Computed values

| Crystal | Case | Theory | Remark | Result |
|---|---|---|---|---|
| bare rutile TiO2(110) | ordered monolayer of the phosphonic acid C11H25O4P (R-PO(OH)2 → RPO3H* + H*, R = 11-hydroxyundecyl, H* on a surface anion) | optB88-vdW on rev-vdW-DF2 geometries | not checked against measurements; sensitive to the slab's thickness; a small difference, which magnifies errors; at one density or more, not every molecule is bonded to the surface; at one density or more, protons moved, so the layer isn't quite the equation's product | energy change per molecule added on taking the packing density from 3.49 to 5.23 per nm² (negative if energy is released) -2.4 eV |
| adsorbate-free Au(111) surface | ordered monolayer of the carboxylic acid C7HF5O2 (R-COOH → RCOO* + ½ H2, R = pentafluorophenyl) | rev-vdW-DF2 | not checked against measurements; without the herringbone reconstruction; a small difference, which magnifies errors | energy change per molecule added on taking the packing density from 2.75 to 3.43 per nm² (negative if energy is released) -0.8 eV; energy change per molecule added on taking the packing density from 3.43 to 3.92 per nm² (negative if energy is released) -0.8 eV |
| bare ZnO(10-10) in the wurtzite structure | ordered monolayer of the phosphonic acid C6H7O3P (R-PO(OH)2 → RPO3H* + H*, R = phenyl, H* on a surface anion) | rev-vdW-DF2 | not checked against measurements; a small difference, which magnifies errors; at one density or more, protons moved, so the layer isn't quite the equation's product | energy change per molecule added on taking the packing density from 2.39 to 2.98 per nm² (negative if energy is released) -3.4 eV; energy change per molecule added on taking the packing density from 2.98 to 3.98 per nm² (negative if energy is released) -2.2 eV |
| bare (100) surface of MgO | ordered monolayer of the amine C10H6F17N (R-NH2 → RNH2*, R = 1H,1H,2H,2H-perfluorodecyl) | rev-vdW-DF2 | not checked against measurements; a small difference, which magnifies errors | energy change per molecule added on taking the packing density from 2.84 to 3.25 per nm² (negative if energy is released) -0.4 eV; energy change per molecule added on taking the packing density from 3.25 to 3.79 per nm² (negative if energy is released) -1.2 eV |
| bare rutile SnO2(110) | ordered monolayer of the carboxylic acid C12H24O2 (R-COOH → RCOO* + H*, R = undecyl, H* on a surface anion) | r2SCAN+rVV10 on rev-vdW-DF2 geometries | not checked against measurements; sensitive to the slab's thickness; a small difference, which magnifies errors; at one density or more, not every molecule is bonded to the surface; at one density or more, protons moved, so the layer isn't quite the equation's product | energy change per molecule added on taking the packing density from 3.11 to 4.66 per nm² (negative if energy is released) -1.8 eV |
| bare CoSi2(111), ending in a Si-Co-Si trilayer | ordered monolayer of the thiol C6H6S (R-SH → RS* + ½ H2, R = phenyl) | rev-vdW-DF2 | not checked against measurements; a small difference, which magnifies errors | energy change per molecule added on taking the packing density from 3.28 to 4.10 per nm² (negative if energy is released) -1.0 eV |
| bare β-Mo2N-type tetragonal W2N(001) | ordered monolayer of the thiol C10H5F17S (R-SH → RS* + ½ H2, R = 1H,1H,2H,2H-perfluorodecyl) | r2SCAN+rVV10 on rev-vdW-DF2 geometries | not checked against measurements; the uncoated surface has a lower, rebuilt form; a small difference, which magnifies errors | energy change per molecule added on taking the packing density from 2.18 to 2.73 per nm² (negative if energy is released) -3.4 eV; energy change per molecule added on taking the packing density from 2.73 to 3.64 per nm² (negative if energy is released) -3.2 eV |
| bare α-Al2O3(0001) | ordered monolayer of the carboxylic acid C7HF5O2 (R-COOH → RCOO* + H*, R = pentafluorophenyl, H* on a surface anion) | r2SCAN+rVV10 on rev-vdW-DF2 geometries | not checked against measurements; a small difference, which magnifies errors; at one density or more, a surface atom has sunk, which raises the work function, and another form may be as low | energy change per molecule added on taking the packing density from 2.04 to 2.56 per nm² (negative if energy is released) -1.6 eV |
| clean h-La2O3(0001) surface | ordered monolayer of the alcohol C10H5F17O (R-OH → RO* + H*, R = 1H,1H,2H,2H-perfluorodecyl, H* on a surface anion) | rev-vdW-DF2 | not checked against measurements; a small difference, which magnifies errors; at one density or more, includes a rearrangement of the surface | energy change per molecule added on taking the packing density from 2.49 to 2.99 per nm² (negative if energy is released) -2.6 eV; energy change per molecule added on taking the packing density from 2.99 to 3.74 per nm² (negative if energy is released) -1.8 eV |
| bare (10-10) surface of AlN | ordered monolayer of the phosphonic acid C11H25O4P (R-PO(OH)2 → RPO3H* + H*, R = 11-hydroxyundecyl, H* on a surface anion) | rev-vdW-DF2 | not checked against measurements; a small difference, which magnifies errors; at one density or more, protons moved, so the layer isn't quite the equation's product; at one density or more, the molecules pull a cation off the surface, and may etch it | energy change per molecule added on taking the packing density from 3.24 to 4.32 per nm² (negative if energy is released) -3.8 eV |
| adsorbate-free Ru(0001) surface | ordered monolayer of the thiol C18H38S (R-SH → RS* + ½ H2, R = octadecyl) | r2SCAN+rVV10 on rev-vdW-DF2 geometries | not checked against measurements; a small difference, which magnifies errors | energy change per molecule added on taking the packing density from 3.97 to 4.54 per nm² (negative if energy is released) -3.8 eV; energy change per molecule added on taking the packing density from 4.54 to 5.29 per nm² (negative if energy is released) -3.0 eV |
| adsorbate-free Ni(111) surface | ordered monolayer of the amine C8H19N (R-NH2 → RNH2*, R = octyl) | rev-vdW-DF2 | not checked against measurements; a small difference, which magnifies errors | energy change per molecule added on taking the packing density from 3.85 to 4.81 per nm² (negative if energy is released) -1.3 eV |
| bare Co(0001) | ordered monolayer of the thiol C12H26S (R-SH → RS* + ½ H2, R = dodecyl) | rev-vdW-DF2 | not checked against measurements; a small difference, which magnifies errors | energy change per molecule added on taking the packing density from 3.81 to 4.76 per nm² (negative if energy is released) -2.6 eV; energy change per molecule added on taking the packing density from 4.76 to 5.44 per nm² (negative if energy is released) -2.8 eV |
| adsorbate-free Pt(111) surface | ordered monolayer of the phosphonic acid C2H7O3P (R-PO(OH)2 → RPO3H* + ½ H2, R = ethyl) | rev-vdW-DF2 | not checked against measurements; a small difference, which magnifies errors | energy change per molecule added on taking the packing density from 3.75 to 4.28 per nm² (negative if energy is released) -0.7 eV |
| bare (110) surface of RuAl | ordered monolayer of the phosphonic acid C7H9O3P (R-PO(OH)2 → RPO3H* + ½ H2, R = benzyl) | rev-vdW-DF2 | not checked against measurements; r2SCAN+rVV10's magnetism here may be an artefact; a small difference, which magnifies errors | energy change per molecule added on taking the packing density from 3.19 to 3.99 per nm² (negative if energy is released) -2.0 eV |
| bare (100) surface of TiN | ordered monolayer of the carboxylic acid C19H38O2 (R-COOH → RCOO* + ½ H2, R = octadecyl) | optB88-vdW on rev-vdW-DF2 geometries | not checked against measurements; a small difference, which magnifies errors | energy change per molecule added on taking the packing density from 3.20 to 3.74 per nm² (negative if energy is released) -5.3 eV; energy change per molecule added on taking the packing density from 3.74 to 4.48 per nm² (negative if energy is released) -4.8 eV |
| adsorbate-free Cu(110) surface | ordered monolayer of the amine C6H7N (R-NH2 → RNH2*, R = phenyl) | r2SCAN+rVV10 on rev-vdW-DF2 geometries | not checked against measurements; a thicker slab binds a little more weakly; a small difference, which magnifies errors | energy change per molecule added on taking the packing density from 3.19 to 3.72 per nm² (negative if energy is released) -1.0 eV; energy change per molecule added on taking the packing density from 3.72 to 4.46 per nm² (negative if energy is released) -0.7 eV |
| unpassivated θ-TaN(0001), Ta-terminated | ordered monolayer of the thiol C8H18S (R-SH → RS* + ½ H2, R = octyl) | rev-vdW-DF2 | not checked against measurements; the uncoated surface has a lower, rebuilt form; a small difference, which magnifies errors | energy change per molecule added on taking the packing density from 3.84 to 4.48 per nm² (negative if energy is released) -3.9 eV; energy change per molecule added on taking the packing density from 4.48 to 5.38 per nm² (negative if energy is released) -1.9 eV |
| adsorbate-free Rh(111) surface | ordered monolayer of the phosphonic acid C8H19O3P (R-PO(OH)2 → RPO3* + H2, R = octyl) | BEEF-vdW on rev-vdW-DF2 geometries | not checked against measurements; a small difference, which magnifies errors | energy change per molecule added on taking the packing density from 3.22 to 4.02 per nm² (negative if energy is released) -0.6 eV; energy change per molecule added on taking the packing density from 4.02 to 4.60 per nm² (negative if energy is released) 0.5 eV |
| adsorbate-free Ti(0001) surface | ordered monolayer of the carboxylic acid C13H26O2 (R-COOH → RCOO* + ½ H2, R = dodecyl) | r2SCAN+rVV10 on rev-vdW-DF2 geometries | not checked against measurements; r2SCAN+rVV10's magnetism here may be an artefact; a small difference, which magnifies errors; at one density or more, a carboxylate has bent over, and binds through its carbon too; at one density or more, without spin, though the layer may be magnetic | energy change per molecule added on taking the packing density from 3.85 to 4.49 per nm² (negative if energy is released) -6.4 eV; energy change per molecule added on taking the packing density from 4.49 to 5.39 per nm² (negative if energy is released) -4.1 eV |
| bare (110) surface of RuO2 | ordered monolayer of the sulfonic acid C12H26O3S (R-SO3H → RSO3* + H*, R = dodecyl, H* on a surface anion) | rev-vdW-DF2 | not checked against measurements; r2SCAN+rVV10's magnetism here may be an artefact; a small difference, which magnifies errors; at one density or more, without spin, though the layer may be magnetic | energy change per molecule added on taking the packing density from 2.55 to 3.40 per nm² (negative if energy is released) -1.9 eV |
| bare (110) surface of NiAl | ordered monolayer of the thiol C4H10S (R-SH → RS* + ½ H2, R = butyl) | BEEF-vdW on rev-vdW-DF2 geometries | not checked against measurements; a small difference, which magnifies errors | energy change per molecule added on taking the packing density from 3.46 to 4.33 per nm² (negative if energy is released) -1.0 eV |